Calculated properties

With HSE06, we obtain for chromium thiobromide (C2/m, #12) an electron effective mass m* of 0.62 m0.
With SevenNet-0 (machine-learned potential), we obtain for Cu6Ba3SiGe2 (C2/m, #12) (+2.25% biaxial strain in the (001) plane, other dimensions held) a strain energy of 10.26 meV per atom and an average in-plane stress (tensile positive) of 3.112 GPa.